First-principles data

PBEsol run on rhombohedral PbSn4Se5 (R-3m) finished: lowest optical phonon at the zone centre (negative if imaginary) = 35.41 cm⁻¹
SevenNet-0 (machine-learned potential) run on orthorhombic NbGa (Cmcm) finished: lowest optical phonon at the zone centre (negative if imaginary) = 53.21 cm⁻¹
HSE06+D3(BJ) run on monoclinic SOI2 (P21/m), in the unit cell of SOBr2 finished: lowest optical phonon at the zone centre (negative if imaginary) = 26.10 cm⁻¹
PET-OMat-S (machine-learned potential) run on orthorhombic ordered In0.2Ga0.6Al0.2P (Imm2) finished: lowest optical phonon at the zone centre (negative if imaginary) = 62.84 cm⁻¹, mean lattice thermal conductivity at 300 K = 30.34 W/(m K), mean lattice thermal conductivity at 300 K with a single isotope of each element = 31.14 W/(m K)
PET-OMat-S (machine-learned potential) run on orthorhombic ordered YZnAl2Si0.5Ge0.5 (Amm2) finished: lowest optical phonon at the zone centre (negative if imaginary) = 75.15 cm⁻¹
r2SCAN+D3(BJ)-ATM run on BaMgLi2V2O8 (P-3) finished: lowest optical phonon at the zone centre (negative if imaginary) = 107.0 cm⁻¹, mean electronic relative permittivity = 3.482, long-wavelength refractive index (mean over directions) = 1.866, birefringence (extraordinary less ordinary index) = -0.052
MACE-MPA-0 (machine-learned potential) run on tetragonal TiCo2Al2 (I4/mmm) (remark: doubtful: it relaxed to a cell whose proportions differ from the given one's by over 8%) finished: lowest optical phonon at the zone centre (negative if imaginary) = 166.6 cm⁻¹
r2SCAN run on tetragonal NbMo7 (P4/mmm) finished: lowest optical phonon at the zone centre (negative if imaginary) = 149.0 cm⁻¹
PBEsol run on tetragonal ordered Ba0.25Sr0.75ClF (I4mm) finished: lowest optical phonon at the zone centre (negative if imaginary) = 73.49 cm⁻¹, mean electronic relative permittivity = 2.792, long-wavelength refractive index (mean over directions) = 1.671, birefringence (extraordinary less ordinary index) = -0.039
r2SCAN run on orthorhombic Mo5Ir (Cmmm) finished: lowest optical phonon at the zone centre (negative if imaginary) = 99.73 cm⁻¹
PBEsol run on trigonal MgLaAg2Zn2 (P-3m1) finished: lowest optical phonon at the zone centre (negative if imaginary) = 56.88 cm⁻¹
PBEsol run on tetragonal ordered Cs0.5K0.5MgSb0.25As0.75 (I4mm), +1.5% biaxial strain in (001), no Poisson relaxation finished: lowest optical phonon at the zone centre (negative if imaginary) = 49.37 cm⁻¹
PBEsol run on tetragonal BaCaMg (I4mm), -1% (110) biaxial strain finished: lowest optical phonon at the zone centre (negative if imaginary) = 91.44 cm⁻¹
r2SCAN run on tetragonal Pb3W2N6 (I4/mmm), in the unit cell of Ca3W2N6 finished: lowest optical phonon at the zone centre (negative if imaginary) = 41.29 cm⁻¹
r2SCAN run on wurtzite CdTe, uniaxially strained by +1% along [0001] finished: lowest optical phonon at the zone centre (negative if imaginary) = 28.99 cm⁻¹
PET-OMat-S (machine-learned potential) run on trigonal W2V4C5Si (P3m1) finished: lowest optical phonon at the zone centre (negative if imaginary) = 60.59 cm⁻¹
r2SCAN run on tetragonal Zr2RuHg (P4/mmm) finished: lowest optical phonon at the zone centre (negative if imaginary) = 77.13 cm⁻¹
r2SCAN run on tetragonal HfThF8 (I-4m2) finished: lowest optical phonon at the zone centre (negative if imaginary) = 74.00 cm⁻¹
SevenNet-l3i5 (machine-learned potential) run on orthorhombic VSe2 (Pnma), in the unit cell of HfSe2 finished: lowest optical phonon at the zone centre (negative if imaginary) = 39.08 cm⁻¹
PBEsol run on rhombohedral ordered Hg0.2Cd0.8S0.4Se0.6 (R3m) finished: lowest optical phonon at the zone centre (negative if imaginary) = 21.22 cm⁻¹, mean lattice thermal conductivity at 300 K = 2.786 W/(m K), lattice thermal conductivity across the c axis at 300 K = 3.117 W/(m K), mean lattice thermal conductivity at 300 K with a single isotope of each element = 2.826 W/(m K)
r2SCAN run on beta1-Cu3Al (Fm-3m), +2% biaxial strain in the (111) plane, other dimensions held finished: lowest optical phonon at the zone centre (negative if imaginary) = 143.6 cm⁻¹
MACE-MPA-0 (machine-learned potential) run on L10 CoPt (P4/mmm), uniaxially strained by -2.4% along [110] finished: lowest optical phonon at the zone centre (negative if imaginary) = 136.6 cm⁻¹
HSE06 run on cubic MgPdCuGa (F-43m) finished: lowest optical phonon at the zone centre (negative if imaginary) = 105.5 cm⁻¹
MACE-MPA-0 (machine-learned potential) run on rhombohedral CdIn4P4Se (R3m) finished: lowest optical phonon at the zone centre (negative if imaginary) = 30.20 cm⁻¹